Computed values

HSE06 on r²SCAN geometries gives an O atom (bonded to 2 In and 1 Zn; 3.36 Å from the defect) at an O vacancy holding one H (charge +1; as H on metal; the missing O was bonded to 2 In and 1 Ga; nearest metals Ga at 1.7 Å, In at 2.1 Å, Zn at 3.3 Å, In at 3.4 Å and In at 3.6 Å) in InGaZnO4 (amorphous, low density, 4.75 g/cm³) (remark: such values missed their lab check; a learned potential made the glass; includes a lasting rearrangement of the glass) a quadrupole coupling C_Q of ¹⁷O of -4.98 MHz.